| formula | space group | case | functional | result | lab value |
|---|---|---|---|---|---|
| rubidium indium iodide (Rb₅In₄I₉) | I4/mmm, #139 | - | r²SCAN | crystallographic density Dx 3.97 g cm⁻³; ΔE vs. competing phases 26 meV per atom; atomisation energy per atom 2.54 eV per atom | - |
| germanium arsenide | C2, #5 | - | r2SCAN+D4 | crystallographic density Dx 5.29 g cm⁻³; ΔE vs. competing phases 119 meV per atom; DOS(EF) 0.29 per eV per atom | GeAs (tetragonal high-pressure phase (distorted NaCl), quenched, I4mm): density 6.1 g/cm³ (X-ray density) |
| rubidium copper vanadium sulfide (RbCu₂VS₄) | Ama2, #40 | - | GGA-PBE | crystallographic density Dx 3.40 g cm⁻³; ΔE vs. competing phases -16 meV per atom; atomisation energy per atom 4.03 eV per atom | - |
| MnPbSi₂O₆ | C2, #5 | - | r2SCAN+U | crystallographic density Dx 5.12 g cm⁻³ | - |
| cesium rubidium phosphide (CsRb₂P) | Fm3̄m, #225 | - | r²SCAN | crystallographic density Dx 3.74 g cm⁻³; ΔE vs. competing phases 26 meV per atom; atomisation energy per atom 1.66 eV per atom | - |
| calcium manganese cobalt silicide (Ca₂MnCoSi₂) | P4/nmm, #129 | - | r²SCAN | crystallographic density Dx 3.56 g cm⁻³; atomisation energy per atom 4.07 eV per atom; DOS(EF) 0.375 per eV per atom | - |
| cesium tin iodide | Pnma, #62 | - | GGA-PBE | crystallographic density Dx 4.44 g cm⁻³; ΔE vs. competing phases -19 meV per atom; atomisation energy per atom 2.53 eV per atom | - |
| lead selenite | P2₁/c, #14 | - | GGA-PBE | crystallographic density Dx 6.21 g cm⁻³; ΔE vs. competing phases -60 meV per atom; atomisation energy per atom 4.02 eV per atom | PbSeO3 (molybdomenite, P21/m): density 7.12 g/cm³ (calculated from X-ray cell) |
| potassium dicyanamide | P6̄, #174 | nonmagnetic calculation | r²SCAN | crystallographic density Dx 1.61 g cm⁻³; atomisation energy per atom 5.32 eV per atom | - |
| lanthanum copper manganese oxide (LaCu₃Mn₄O₁₂) | Im3̄, #204 | - | GGA-PBE | crystallographic density Dx 6.21 g cm⁻³; ΔE vs. competing phases 22 meV per atom; atomisation energy per atom 4.98 eV per atom; DOS(EF) 0.27 per eV per atom | - |
| KSbBF₇ | P6₃, #173 | - | GGA-PBE | crystallographic density Dx 2.63 g cm⁻³; atomisation energy per atom 4.50 eV per atom | - |
| Na2CoS2 | P-4m2 | - | r²SCAN | crystallographic density Dx 2.97 g cm⁻³; ΔE vs. competing phases 86 meV per atom; atomisation energy per atom 3.46 eV per atom | - |
| barium iron molybdate | P6̄m2, #187 | - | r²SCAN | crystallographic density Dx 6.15 g cm⁻³; ΔE vs. competing phases 79 meV per atom; atomisation energy per atom 5.64 eV per atom; DOS(EF) 0.24 per eV per atom | - |
| bismuth sulfide (BiS₉) | P321, #150 | nonmagnetic calculation | r²SCAN | crystallographic density Dx 2.83 g cm⁻³; atomisation energy per atom 2.85 eV per atom | - |
| manganese chromium oxide (MnCrO₃) | Cc, #9 | - | r²SCAN | crystallographic density Dx 5.23 g cm⁻³; atomisation energy per atom 5.27 eV per atom | - |
| NiBa₂PoO₆ | Fm3̄m, #225 | - | r2SCAN+U | crystallographic density Dx 7.51 g cm⁻³; ΔE vs. competing phases -24 meV per atom | - |
| potassium nickel arsenide (K₂NiAs₂) | Cmcm, #63 | - | r²SCAN | crystallographic density Dx 3.46 g cm⁻³; atomisation energy per atom 2.79 eV per atom; DOS(EF) 0.465 per eV per atom | - |
| AlF3 | R32 | - | r²SCAN | crystallographic density Dx 3.14 g cm⁻³; ΔE vs. competing phases 144 meV per atom | density 3.197 g/cm³ (D0_14 type) |
| lutetium yttrium hydride (Lu₂YH₄) | R3̄m, #166 | - | r²SCAN | crystallographic density Dx 7.57 g cm⁻³; ΔE vs. competing phases 45 meV per atom; atomisation energy per atom 3.78 eV per atom; DOS(EF) 0.24 per eV per atom | - |
| TiCoBe2 | F-43m | no spin | r²SCAN | crystallographic density Dx 4.92 g cm⁻³; atomisation energy per atom 4.42 eV per atom; DOS(EF) 1.02 per eV per atom | - |
| Zr-Ti-Nb-Cu compound ZrTiNbCu | P4/nmm, #129 | - | r2SCAN+rVV10 | crystallographic density Dx 7.08 g cm⁻³; ΔE vs. competing phases 32 meV per atom; atomisation energy per atom 5.51 eV per atom; DOS(EF) 0.88 per eV per atom | - |
| V-Mn-Co-Ga compound VMn₄CoGa₂ | R3m, #160 | - | r²SCAN | crystallographic density Dx 7.23 g cm⁻³; atomisation energy per atom 3.69 eV per atom; DOS(EF) 0.54 per eV per atom | - |
| ZrIBr | Pmn2₁, #31 | - | r2SCAN+rVV10 | crystallographic density Dx 5.68 g cm⁻³; atomisation energy per atom 4.22 eV per atom | - |
| rubidium tantalum fluoride (RbTaF₅) | C2/c, #15 | - | r2SCAN+rVV10 | crystallographic density Dx 5.22 g cm⁻³; atomisation energy per atom 5.20 eV per atom | - |